Calculated properties

Q: What does HSE06 on r2SCAN geometries give for a Ga atom (bonded to 4 O; 3.28 Å from the defect) at interstitial H (charge -1; as H on metal; nearest metals Zn at 1.7 Å, Zn at 1.7 Å, Zn at 3.2 Å, Ga at 3.3 Å and Ga at 3.3 Å) in amorphous Ga-Zn mixed oxide with a molar Ga-to-Zn ratio of 1:1 (remark: such values missed their lab check; a learned potential made the glass; usually not the lowest form at this charge)?
A: The gallium-71 quadrupolar coupling C_Q is -23.5 MHz.

Task: estimate the LAK on r2SCAN geometries result for a Ga atom (bonded to 4 O; 3.93 Å from the defect) at interstitial H (charge -1; as a hydroxyl; nearest metals Zn at 2.3 Å, Ga at 2.4 Å, Ga at 2.5 Å, Zn at 2.6 Å and Ga at 3.3 Å) in amorphous Ga-Zn mixed oxide with a molar Ga-to-Zn ratio of 2:1 (remark: such values missed their lab check; a learned potential made the glass; it may ionize in a larger cell; metals trap two of the electrons).
Answer: gallium-71 quadrupolar coupling C_Q -14.4 MHz

Task: estimate the LAK on r2SCAN geometries result for a Ga atom (bonded to 4 O; 2.72 Å from the defect) at an O vacancy (charge +2; the missing O was bonded to 2 Ga; nearest metals Ga at 2.7 Å, Ga at 2.7 Å, Ga at 2.9 Å, Ga at 2.9 Å and Ga at 3.4 Å) in amorphous In-Ga mixed oxide with a molar In-to-Ga ratio of 1:5 (remark: such values missed their lab check; a learned potential made the glass; includes a lasting rearrangement of the glass).
Answer: gallium-71 quadrupolar coupling C_Q 27.2 MHz